| Crystal | Symmetry | System | Theory | Remark | Result |
|---|---|---|---|---|---|
| Ba8S7O | P-3m1 | - | SevenNet-l3i5 (machine-learned potential) | - | compression modulus 43 GPa |
| (010)-oriented Ag2CrGaF8 surface | Cmmm | 11.4 Å thick film | DFT-PBEsol | - | surface energy σ 0.08 J/m^2 |
| (110)-oriented In2SnSe surface | I-42d | 4.5 Å thick film | DFT-PBEsol | - | calculated direct gap E_g,dir 1.248 eV |
| MgSc2Sn2 | P4/mbm | - | DFT-HSE06 | doubtful: it includes the strain energy of another functional's geometry | ΔE_f -0.56 eV/atom |